formula  space group  system  method  remark  magnetic moment [Bohr magnetons per atom]
BiNi2GaO6  R3  -  LDA  -  0.2
NiSeO3  Pnma  -3% biaxial strain in the (001) plane  GGA-PBEsol  not the ground state  0.4